| formula | space group | case | functional | remark | result |
|---|---|---|---|---|---|
| monoclinic Ba2UO2(PO4)2 | C2/m, #12 | (100)-oriented surface, O termination above Ba | DFT-r2SCAN | - | outer atoms move out from slab middle (O) -0.14 Å |
| tetragonal AgAlGeO4 | I-4, #82 | (100)-oriented surface, half a layer of O termination above O, from the bulk band edges | DFT-r2SCAN | - | electron affinity 5.62 eV |
| orthorhombic SrCaCuGeSi2 | Fmmm, #69 | (001)-oriented surface, half a layer of Ca termination above Ge | DFT-r2SCAN | - | tensile surface stress averaged over directions -0.8 N/m |
| rhombohedral NiF3 | R-3, #148 | (10-11)-oriented surface, F termination above F and Ni, from the bulk band edges | DFT-HSE06 | The electron affinity lies outside the usual range, so it may be wrong | electron affinity 9.49 eV |
| monoclinic Cu2(PO4)F | C2/c, #15 | neutral P monovacancy, at the P-rich extreme | DFT-r2SCAN | - | unrelaxed formation energy 15.28 eV; change of net moment 1 μB |
| rocksalt MgO | - | B replacing Mg next to an O monovacancy | DFT-HSE06 | B_Mg–v_O can rearrange into a lower defect | binding energy (positive if they attract) (B_Mg(+1) + v_O(+2) → B_Mg–v_O(+3)) 0.48 eV; binding energy (positive if they attract) (B_Mg(+1) + v_O(+1) → B_Mg–v_O(+2)) 0.30 eV; binding energy (positive if they attract) (B_Mg(+1) + v_O(0) → B_Mg–v_O(+1)) 0.21 eV; binding energy (positive if they attract) (B_Mg(0) + v_O(0) → B_Mg–v_O(0)) 0.59 eV; binding energy (positive if they attract) (B_Mg(-1) + v_O(0) → B_Mg–v_O(-1)) 1.05 eV |
| monoclinic Al2Te5 | C2/m, #12 | Br replacing Te, on the 4i (0.41, 0, 0.12) site | r2SCAN+rVV10 with HSE06 band edges | further charges may be stable | transition level above valence band (+1/-1) 1.03 eV; transition level below conduction band (+1/-1) 0.40 eV |
| rhombohedral Ba2SrTeO6 | R-3, #148 | (0001)-oriented surface, half a layer of Sr termination above Ba | DFT-r2SCAN | - | surface energy 1.08 J/m² |